Computed values

Ba₂N₂Cl (C2/c) by r2SCAN meta-GGA → D_calc 4.745 g cm⁻³, mean nearest-neighbour distance 2.186 angstrom, cell length a 15.57 angstrom, cell length b 4.333 angstrom, c lattice constant 7.162 angstrom, ∠(a, c) of the conventional cell 101.6 deg